Simulation summary

Task: estimate the rev-vdW-DF2 result for Mo/Si-terminated tetragonal MoSi$_2$(110) with one Si atom 2.3 Å below the surface replaced by Sc (remark: this method missed its lab check on pure metals).
Answer: substitutional energy of Sc at the Si site (μ_Sc and μ_Si from the pure solids) 0.98 eV and segregation energy E$_{seg}$ with respect to the same type of site at a depth of 4.5 Å (negative if this site is favoured) -0.08 eV

Task: estimate the BEEF-vdW on rescaled rev-vdW-DF2 geometries result for Ag-for-Si substitution at one site 5.1 Å below the Si-terminated C49-TiSi$_2$(021) surface (cell axes ordered a < c < b) (remark: the same calculation in rev-vdW-DF2 missed its lab check on pure metals; the real surface would probably be partly covered by its own adatoms).
Answer: substitutional energy of Ag at the Si site (μ_Ag and μ_Si from the pure solids) 1.53 eV